First-principles data

## Ti + In system (two neutral atoms in free space), in the lowest electronic state located
scalar-relativistic r2SCAN results
energy of the next electron configuration found above the lowest (2.4 Å apart): 0.42 eV

## Nb + Sn system (two neutral atoms in free space), in the lowest electronic state located
scalar-relativistic r2SCAN results
energy of the next electron configuration found above the lowest (1.4 Å apart): 0.89 eV
energy of the next electron configuration found above the lowest (2 Å apart): 0.65 eV
energy of the next electron configuration found above the lowest (2.2 Å apart): 0.34 eV
energy of the next electron configuration found above the lowest (2.4 Å apart): 0.07 eV

## Mo + Os system (two neutral atoms in free space), in the lowest electronic state located
scalar-relativistic r2SCAN results
energy of the next electron configuration found above the lowest (0.8 Å apart): 0.34 eV
energy of the next electron configuration found above the lowest (0.9 Å apart): 0.70 eV
energy of the next electron configuration found above the lowest (1 Å apart): 0.51 eV
energy of the next electron configuration found above the lowest (1.1 Å apart): 0.20 eV
energy of the next electron configuration found above the lowest (1.2 Å apart): 0.01 eV
energy of the next electron configuration found above the lowest (1.3 Å apart): 0.32 eV

## an isolated pair of neutral Be and Zn atoms, lowest electronic state found
scalar-relativistic r2SCAN results
energy of the next electron configuration found above the lowest (0.8 Å apart): 0.62 eV
energy of the next electron configuration found above the lowest (0.9 Å apart): 0.39 eV
energy of the next electron configuration found above the lowest (1 Å apart): 0.19 eV
energy of the next electron configuration found above the lowest (1.1 Å apart): 0.01 eV
energy of the next electron configuration found above the lowest (1.2 Å apart): 0.23 eV
energy of the next electron configuration found above the lowest (1.3 Å apart): 0.45 eV

## O + Os system (two neutral atoms in free space), in the lowest electronic state located
scalar-relativistic r2SCAN results
energy of the next electron configuration found above the lowest (1.5 Å apart): 0.15 eV

## Nb + Ba system (two neutral atoms in free space), in the lowest electronic state located
scalar-relativistic r2SCAN results
energy of the next electron configuration found above the lowest (0.35 Å apart): 0.35 eV
energy of the next electron configuration found above the lowest (0.4 Å apart): 0.15 eV
energy of the next electron configuration found above the lowest (0.45 Å apart): 0.22 eV
energy of the next electron configuration found above the lowest (0.5 Å apart): 0.76 eV
energy of the next electron configuration found above the lowest (0.6 Å apart): 0.12 eV
energy of the next electron configuration found above the lowest (0.7 Å apart): 0.27 eV

## V + W system (two neutral atoms in free space), in the lowest electronic state located
scalar-relativistic r2SCAN results
energy of the next electron configuration found above the lowest (0.3 Å apart): 0.85 eV
energy of the next electron configuration found above the lowest (0.35 Å apart): 0.62 eV
energy of the next electron configuration found above the lowest (0.4 Å apart): 0.38 eV
energy of the next electron configuration found above the lowest (0.45 Å apart): 0.20 eV
energy of the next electron configuration found above the lowest (0.5 Å apart): 0.27 eV
energy of the next electron configuration found above the lowest (0.6 Å apart): 0.16 eV

## isolated neutral Pt–Pt atom pair, in the lowest electronic state located
scalar-relativistic r2SCAN results
energy of the next electron configuration found above the lowest (1.4 Å apart): 0.95 eV
energy of the next electron configuration found above the lowest (1.5 Å apart): 0.99 eV
energy of the next electron configuration found above the lowest (1.6 Å apart): 0.80 eV
energy of the next electron configuration found above the lowest (1.8 Å apart): 0.48 eV
energy of the next electron configuration found above the lowest (2 Å apart): 0.32 eV
energy of the next electron configuration found above the lowest (2.2 Å apart): 0.23 eV

## Cd + Ba system (two neutral atoms in free space), in the lowest electronic state located
scalar-relativistic r2SCAN results
energy of the next electron configuration found above the lowest (1.8 Å apart): 0.81 eV
energy of the next electron configuration found above the lowest (2 Å apart): 0.60 eV
energy of the next electron configuration found above the lowest (2.2 Å apart): 0.38 eV
energy of the next electron configuration found above the lowest (2.4 Å apart): 0.17 eV
energy of the next electron configuration found above the lowest (2.6 Å apart): 0.04 eV
energy of the next electron configuration found above the lowest (2.8 Å apart): 0.24 eV

## O + Ru system (two neutral atoms in free space), in the lowest electronic state located
scalar-relativistic r2SCAN results
energy of the next electron configuration found above the lowest (1.1 Å apart): 0.79 eV
energy of the next electron configuration found above the lowest (1.2 Å apart): 0.41 eV
energy of the next electron configuration found above the lowest (1.3 Å apart): 0.03 eV
energy of the next electron configuration found above the lowest (1.4 Å apart): 0.17 eV
energy of the next electron configuration found above the lowest (1.5 Å apart): 0.36 eV

## P + Fe system (two neutral atoms in free space), in the lowest electronic state located
scalar-relativistic r2SCAN results
energy of the next electron configuration found above the lowest (2 Å apart): 0.12 eV

## Rh + Bi system (two neutral atoms in free space), in the lowest electronic state located
scalar-relativistic r2SCAN results
energy of the next electron configuration found above the lowest (2 Å apart): 0.41 eV
energy of the next electron configuration found above the lowest (2.2 Å apart): 0.12 eV
energy of the next electron configuration found above the lowest (2.4 Å apart): 0.07 eV

## Sr + La system (two neutral atoms in free space), in the lowest electronic state located
scalar-relativistic r2SCAN results
energy of the next electron configuration found above the lowest (0.35 Å apart): 0.09 eV
energy of the next electron configuration found above the lowest (0.5 Å apart): 0.80 eV
energy of the next electron configuration found above the lowest (0.6 Å apart): 0.66 eV
energy of the next electron configuration found above the lowest (0.7 Å apart): 0.61 eV
energy of the next electron configuration found above the lowest (0.8 Å apart): 0.81 eV
energy of the next electron configuration found above the lowest (0.9 Å apart): 0.91 eV

## an isolated pair of neutral Mn and Hf atoms, lowest electronic state found
scalar-relativistic r2SCAN results
energy of the next electron configuration found above the lowest (0.7 Å apart): 0.61 eV
energy of the next electron configuration found above the lowest (1.5 Å apart): 0.50 eV
energy of the next electron configuration found above the lowest (1.8 Å apart): 0.64 eV
energy of the next electron configuration found above the lowest (2 Å apart): 0.05 eV

## Ca + Pb system (two neutral atoms in free space), in the lowest electronic state located
scalar-relativistic r2SCAN results
energy of the next electron configuration found above the lowest (1.3 Å apart): 0.67 eV
energy of the next electron configuration found above the lowest (1.4 Å apart): 0.71 eV
energy of the next electron configuration found above the lowest (1.5 Å apart): 0.64 eV
energy of the next electron configuration found above the lowest (1.6 Å apart): 0.53 eV
energy of the next electron configuration found above the lowest (1.8 Å apart): 0.27 eV
energy of the next electron configuration found above the lowest (2 Å apart): 0.14 eV

## an isolated pair of neutral Li and Co atoms, lowest electronic state found
scalar-relativistic r2SCAN results
energy of the next electron configuration found above the lowest (0.8 Å apart): 0.86 eV
energy of the next electron configuration found above the lowest (0.9 Å apart): 0.23 eV
energy of the next electron configuration found above the lowest (1 Å apart): 0.37 eV
energy of the next electron configuration found above the lowest (1.1 Å apart): 0.93 eV
energy of the next electron configuration found above the lowest (1.4 Å apart): 0.86 eV
energy of the next electron configuration found above the lowest (1.5 Å apart): 0.56 eV

## an isolated pair of neutral Mg and Ta atoms, lowest electronic state found
scalar-relativistic r2SCAN results
energy of the next electron configuration found above the lowest (0.9 Å apart): 0.02 eV
energy of the next electron configuration found above the lowest (1 Å apart): 0.53 eV
energy of the next electron configuration found above the lowest (1.1 Å apart): 0.20 eV
energy of the next electron configuration found above the lowest (1.2 Å apart): 0.23 eV
energy of the next electron configuration found above the lowest (1.3 Å apart): 0.01 eV
energy of the next electron configuration found above the lowest (1.4 Å apart): 0.10 eV

## an isolated pair of neutral Al and K atoms, lowest electronic state found
scalar-relativistic r2SCAN results
energy of the next electron configuration found above the lowest (2.8 Å apart): 0.10 eV

## an isolated pair of neutral Be and Sr atoms, lowest electronic state found
scalar-relativistic r2SCAN results
energy of the next electron configuration found above the lowest (0.125 Å apart): 0.68 eV
energy of the next electron configuration found above the lowest (0.15 Å apart): 0.65 eV
energy of the next electron configuration found above the lowest (0.2 Å apart): 0.64 eV
energy of the next electron configuration found above the lowest (0.25 Å apart): 0.69 eV
energy of the next electron configuration found above the lowest (0.3 Å apart): 0.39 eV
energy of the next electron configuration found above the lowest (0.35 Å apart): 0.06 eV

## an isolated pair of neutral Y atoms, lowest electronic state found
scalar-relativistic r2SCAN results
energy of the next electron configuration found above the lowest (0.9 Å apart): 0.13 eV
energy of the next electron configuration found above the lowest (1 Å apart): 0.52 eV
energy of the next electron configuration found above the lowest (1.1 Å apart): 0.34 eV
energy of the next electron configuration found above the lowest (1.2 Å apart): 0.12 eV
energy of the next electron configuration found above the lowest (1.3 Å apart): 0.82 eV
energy of the next electron configuration found above the lowest (1.4 Å apart): 0.79 eV

## K + Ta system (two neutral atoms in free space), in the lowest electronic state located
scalar-relativistic r2SCAN results
energy of the next electron configuration found above the lowest (0.9 Å apart): 0.55 eV
energy of the next electron configuration found above the lowest (1 Å apart): 0.37 eV
energy of the next electron configuration found above the lowest (1.1 Å apart): 0.02 eV
energy of the next electron configuration found above the lowest (1.2 Å apart): 0.28 eV
energy of the next electron configuration found above the lowest (1.3 Å apart): 0.82 eV
energy of the next electron configuration found above the lowest (1.4 Å apart): 0.91 eV

## V + Zn system (two neutral atoms in free space), in the lowest electronic state located
scalar-relativistic r2SCAN results
energy of the next electron configuration found above the lowest (1.6 Å apart): 0.55 eV
energy of the next electron configuration found above the lowest (1.8 Å apart): 0.08 eV
energy of the next electron configuration found above the lowest (2 Å apart): 0.16 eV
energy of the next electron configuration found above the lowest (2.2 Å apart): 0.22 eV
energy of the next electron configuration found above the lowest (2.4 Å apart): 0.20 eV

## Cr + Ni system (two neutral atoms in free space), in the lowest electronic state located
scalar-relativistic r2SCAN results
energy of the next electron configuration found above the lowest (1.5 Å apart): 0.26 eV
energy of the next electron configuration found above the lowest (1.6 Å apart): 0.20 eV
energy of the next electron configuration found above the lowest (1.8 Å apart): 0.07 eV
energy of the next electron configuration found above the lowest (2 Å apart): 0.01 eV

## Mn + Ru system (two neutral atoms in free space), in the lowest electronic state located
scalar-relativistic r2SCAN results
energy of the next electron configuration found above the lowest (0.45 Å apart): 0.48 eV
energy of the next electron configuration found above the lowest (0.5 Å apart): 0.41 eV
energy of the next electron configuration found above the lowest (0.6 Å apart): 0.25 eV
energy of the next electron configuration found above the lowest (0.7 Å apart): 0.09 eV
energy of the next electron configuration found above the lowest (0.8 Å apart): 0.29 eV
energy of the next electron configuration found above the lowest (0.9 Å apart): 0.09 eV

## N + Rh system (two neutral atoms in free space), in the lowest electronic state located
scalar-relativistic r2SCAN results
energy of the next electron configuration found above the lowest (0.2 Å apart): 0.64 eV
energy of the next electron configuration found above the lowest (0.25 Å apart): 0.64 eV
energy of the next electron configuration found above the lowest (0.3 Å apart): 0.37 eV
energy of the next electron configuration found above the lowest (0.35 Å apart): 0.03 eV
energy of the next electron configuration found above the lowest (0.4 Å apart): 0.27 eV
energy of the next electron configuration found above the lowest (0.45 Å apart): 0.31 eV

## Ar + Y system (two neutral atoms in free space), in the lowest electronic state located
scalar-relativistic r2SCAN results
energy of the next electron configuration found above the lowest (0.25 Å apart): 0.44 eV
energy of the next electron configuration found above the lowest (0.3 Å apart): 0.32 eV
energy of the next electron configuration found above the lowest (0.35 Å apart): 0.50 eV
energy of the next electron configuration found above the lowest (0.6 Å apart): 0.81 eV
energy of the next electron configuration found above the lowest (0.7 Å apart): 0.05 eV
energy of the next electron configuration found above the lowest (0.8 Å apart): 0.52 eV

## Zr + Pd system (two neutral atoms in free space), in the lowest electronic state located
scalar-relativistic r2SCAN results
energy of the next electron configuration found above the lowest (0.35 Å apart): 0.17 eV
energy of the next electron configuration found above the lowest (0.45 Å apart): 0.40 eV
energy of the next electron configuration found above the lowest (0.5 Å apart): 0.14 eV
energy of the next electron configuration found above the lowest (0.6 Å apart): 0.41 eV
energy of the next electron configuration found above the lowest (0.7 Å apart): 0.26 eV
energy of the next electron configuration found above the lowest (0.8 Å apart): 0.91 eV

## Ni + Re system (two neutral atoms in free space), in the lowest electronic state located
scalar-relativistic r2SCAN results
energy of the next electron configuration found above the lowest (1.5 Å apart): 0.47 eV
energy of the next electron configuration found above the lowest (1.6 Å apart): 0.64 eV
energy of the next electron configuration found above the lowest (1.8 Å apart): 0.79 eV

## Ca + Au system (two neutral atoms in free space), in the lowest electronic state located
scalar-relativistic r2SCAN results
energy of the next electron configuration found above the lowest (0.3 Å apart): 0.41 eV
energy of the next electron configuration found above the lowest (0.35 Å apart): 0.16 eV
energy of the next electron configuration found above the lowest (0.4 Å apart): 0.69 eV
energy of the next electron configuration found above the lowest (0.45 Å apart): 0.06 eV
energy of the next electron configuration found above the lowest (0.5 Å apart): 0.26 eV
energy of the next electron configuration found above the lowest (0.6 Å apart): 0.29 eV

## an isolated pair of neutral Mn and Cu atoms, lowest electronic state found
scalar-relativistic r2SCAN results
energy of the next electron configuration found above the lowest (1.5 Å apart): 0.54 eV
energy of the next electron configuration found above the lowest (1.6 Å apart): 0.66 eV
energy of the next electron configuration found above the lowest (1.8 Å apart): 0.88 eV

## Hf + Os system (two neutral atoms in free space), in the lowest electronic state located
scalar-relativistic r2SCAN results
energy of the next electron configuration found above the lowest (0.45 Å apart): 0.10 eV
energy of the next electron configuration found above the lowest (0.5 Å apart): 0.26 eV
energy of the next electron configuration found above the lowest (0.6 Å apart): 0.13 eV
energy of the next electron configuration found above the lowest (0.7 Å apart): 0.05 eV
energy of the next electron configuration found above the lowest (0.8 Å apart): 0.01 eV
energy of the next electron configuration found above the lowest (0.9 Å apart): 0.18 eV

## Si + Bi system (two neutral atoms in free space), in the lowest electronic state located
scalar-relativistic r2SCAN results
energy of the next electron configuration found above the lowest (0.6 Å apart): 0.65 eV
energy of the next electron configuration found above the lowest (2 Å apart): 0.91 eV
energy of the next electron configuration found above the lowest (2.2 Å apart): 0.29 eV